Simulation summary

Compound & Space group & System & measured & Method & Remark & Result \\
\hline
In & R-3m & - & In (I4/mmm): band gap 0 eV (a metal, no gap) & optPBE-vdW & - & calculated band-gap energy 0.00 eV \\
Hf6AuSn & Pm-3 & - & - & N12 & - & mean atomic volume 20.3 Å3/atom \\
MgGa3Ba & #107 & - & - & r²SCAN & - & softest optical mode frequency at q = 0 (negative if unstable) 49.39 1/cm \\
Pd3AgCu2 & P-3m1 & - & - & WC & - & mean atomic volume 14.0 Å3/atom \\
Zn2Mg5O7 & #139 & - & - & r²SCAN & - & formation enthalpy -2.62 eV/atom \\
CdSn4SeTe4 & #160 & - & - & r²SCAN & - & formation enthalpy -0.32 eV/atom \\
InMg7 & #225 & - & - & PBEsol & - & formation enthalpy -0.04 eV/atom \\
In2Hf4CO & #164 & on the lattice of Ti4In2CO & - & r2SCAN+SOC & - & calculated band-gap energy 0.00 eV \\
Ti2Rh & I4/mmm & +1% biaxial strain in the (100) plane & - & SCAN+rVV10 & - & electronic density of states near the Fermi level (within about 0.2 eV) 0.432 states/eV per atom; Fermi velocity averaged over the Fermi surface 4.262 10⁵ m/s; E_strain 3.591 meV per atom; average of the two in-plane principal stresses (tension taken as positive) 3.484 GPa \\
GeSb2S4 & R-3m & - & - & rVV10 & - & elastic constant C13 23.25 GPa; elastic constant C33 49.37 GPa; elastic constant C44 23.21 GPa; Poisson's ratio νH in the Hill approximation 0.244 \\
KNaRb2H4 & #65 & - & - & r²SCAN & - & formation enthalpy -0.22 eV/atom \\
FeTa5 & #123 & - & - & TM & - & magnetic moment 0.08 Bohr magnetons per atom \\
Co5Cr & #65 & - & - & PBEsol & doubtful & softest optical mode frequency at q = 0 (negative if unstable) 187.1 1/cm \\
LiCd2GaTe4 & I-42m & - & - & r²SCAN & - & softest optical mode frequency at q = 0 (negative if unstable) 43.48 1/cm \\
CdLiRbSe2 & #119 & - & - & r²SCAN & - & ρ 4.432 g/cm3; average nearest-neighbor distance 2.872 Å; lattice parameter along the a axis 4.343 Å; unit cell dimension c 14.41 Å; average of the 4 shortest interatomic distances from the Se site 2.666 Å \\
alpha-B & - & -1.2% biaxial strain in the (0001) plane & unstrained B (beta-rhombohedral, R-3m): electronic permittivity 8.4 (polycrystal, short-wavelength side of the 21 um absorption band); unstrained B (phase not stated): refractive index 3.1 (at 2000 nm, crystalline) & PBEsol & - & softest optical mode frequency at q = 0 (negative if unstable) 489.6 1/cm; average high-frequency dielectric constant 9.571; mean long-wavelength refractive index 3.094 \\
BaLi4P2 & #166 & on the lattice of Li4BaAs2 & - & TASK & - & calculated Eg^dir 2.591 eV \\
B-Ta2O5 & C2/c & - & Ta2O5 (phase not stated): formation enthalpy -2047 kJ/mol (298 K) & HSE06 & - & formation enthalpy -2.93 eV/atom \\
InPtMg & #107 & - & - & PBEsol & - & electronic density of states near the Fermi level (within about 0.2 eV) 0.288 states/eV per atom; Fermi velocity averaged over the Fermi surface 8.901 10⁵ m/s; modulus of rigidity (Hill average) 34.64 GPa; modulus of elasticity (Hill average) 93.87 GPa; elastic constant C11 124.7 GPa; elastic constant C12 112.4 GPa \\
PbSnS2 & #6 & - & - & optB88-vdW & doubtful: it includes the strain energy of another functional's geometry & formation enthalpy -0.70 eV/atom \\
GaNiHf2 & #123 & - & - & HSE06 & without LO-TO splitting & highest-frequency Γ mode without LO–TO splitting 192 1/cm \\
BaPd2Au4 & I4/mmm & - & - & HSE06 & - & calculated band-gap energy 0.00 eV \\
Cu2InSb & #166 & - & - & PBEsol & - & softest optical mode frequency at q = 0 (negative if unstable) 80.81 1/cm \\
RhNaCs2I4Br2 & #12 & - & - & r²SCAN & doubtful & electron effective mass 1.08 m_0 \\